{"formula": "Li2BaGeSSe3", "sg": "#1", "xc": "SevenNet-l3i5+D3(BJ) (machine-learned potential)", "bulk modulus [GPa]": 38}
{"formula": "Hg2Cd2SeTe3", "sg": "#156", "xc": "DFT-PBEsol", "bulk modulus [GPa]": 43}